First-principles data

| Crystal | Symmetry | System | Functional | Remark | Specific surface energy [J/m2] |
|---|---|---|---|---|---|
| (0 1 0) monoclinic Ba2CaAg2S4 surface | #12 | 8.1 Å film | HSE12 | doubtful: it includes the strain energy of another functional's geometry | 0.8 |